DFT results

ZnSc6S4 (Cmcm)
functional: DFT-r2SCAN
DOS(E_F): 0.59 per eV per atom